With r²SCAN, we obtain for TaNiRuPd (Pmmm) a ΔH_f of -0.32 eV/atom.
With r²SCAN, we obtain for FeNi2Cu (P4/mmm) a ΔH_f of -0.02 eV/atom.
Calculations on Na2CeAu2Se4 (C2/m) with r²SCAN yield a ΔH_f of -1.07 eV/atom.
Calculations on Na3LaU2S6 (C2/m) with r²SCAN yield a ΔH_f of -1.88 eV/atom.
With r2SCAN+rVV10, we obtain for Rb5K3H8 (R-3m) a ΔH_f of -0.28 eV/atom.
Calculations on EuSbF8 (P21/m) with r²SCAN yield a ΔH_f of -3.05 eV/atom.
With r2SCAN+rVV10, we obtain for Cs5CoO2Te (P4/mmm) a ΔH_f of -1.26 eV/atom.
Calculations on FrGdS2 (R-3m) with r2SCAN+rVV10 yield a ΔH_f of -2.09 eV/atom.
Calculations on FeRh4Zn2Sn (P4/mmm) with r²SCAN yield a ΔH_f of -0.47 eV/atom.
With r²SCAN, we obtain for ZrMoMn4 (F-43m) a ΔH_f of 0.01 eV/atom.
With r²SCAN, we obtain for Cr4RhIr (F-43m) a ΔH_f of 0.09 eV/atom.
With r²SCAN, we obtain for Rh2Zn13 (P-1) a ΔH_f of -0.20 eV/atom.
With r²SCAN, we obtain for Y4Sc5 (Fmmm) a ΔH_f of 0.10 eV/atom.
Calculations on TmTcF7 (P21) with r²SCAN yield a ΔH_f of -3.39 eV/atom.
Calculations on ZrNi12 (I4/mmm) with r²SCAN yield a ΔH_f of -0.08 eV/atom.
Calculations on RaSrN4 (C2) with r²SCAN yield a ΔH_f of -0.56 eV/atom.
With r²SCAN, we obtain for Bi2MoO6 (Pbca) a ΔH_f of -1.69 eV/atom.
With r²SCAN, we obtain for Fe6Ni5Pd (Cmmm) a ΔH_f of -0.09 eV/atom.
With r²SCAN, we obtain for Pt7GaGe2Bi2 (I4/mmm) a ΔH_f of -0.35 eV/atom.
With r²SCAN, we obtain for LiCd2GaO4 (I-4) a ΔH_f of -1.67 eV/atom.
Calculations on RbAcHgSe3 (P21/m) with r2SCAN+rVV10 yield a ΔH_f of -1.46 eV/atom.
With r²SCAN, we obtain for Sr3SF3 (R-3) a ΔH_f of -3.37 eV/atom.
Calculations on Zr2CSb (P63/mmc) with r²SCAN yield a ΔH_f of -0.91 eV/atom.
With r²SCAN, we obtain for Hf3Zr3TaN8 (R-3m) a ΔH_f of -1.80 eV/atom.